Calculated properties

trigonal AuCuSn2 intermetallic in P-3m1, (11-20) surface plane, d_slab = 8.5 Å / PBEsol / density of states within about 0.2 eV of the Fermi energy 0.440 states/eV per atom